{"compound": "amorphous As33Sb21In16Se30", "method": "r2SCAN with HSE06's shift", "remark": "a learned potential made the glass; this method failed a lab check: Tauc gap, between like materials", "computed Tauc gap [eV]": 0.529}
{"compound": "amorphous 19In2O3–35.7ZnO–27.4ZrO2–17.9HfO2 (mol%)", "method": "r2SCAN", "remark": "a learned potential made the glass", "static dielectric constant": 19.1}
{"compound": "amorphous Si59H34C7 (2.000 g/cc)", "method": "r2SCAN+rVV10", "remark": "a learned potential made the glass", "Young's modulus [GPa]": 76.3, "mean coordination": 3.99, "mean bond length [Å]": 2.313, "formation energy [eV/atom]": 0.127, "pressure [GPa]": 1.8}
{"compound": "amorphous Si90B10 oxynitride with 5% N", "method": "r2SCAN with HSE06's shift", "remark": "a learned potential made the glass", "computed Tauc gap [eV]": 7.65, "refractive index at 633 nm": 1.498}